Computed values

Q: What does DFT (r2SCAN) give for Pb substituting for Sn (site 1 of 2) in Mg2Sn5 (space group P4/mbm) (10% Pb) (remark: doubtful: the cells may differ in a second way, such as a distortion that only some of them made, so their differences needn't come from the stated change)?
A: The average distance from the dopant site to its 10 nearest neighbors is 3.236 Å.

Q: What does DFT (r2SCAN) give for Au substituting for Ag in φ-AgIn2 (space group I4/mcm) (1 in 8)?
A: The average distance from the dopant site to its 10 nearest neighbors is 2.930 Å and the change in cell volume per atom is -0.100 %.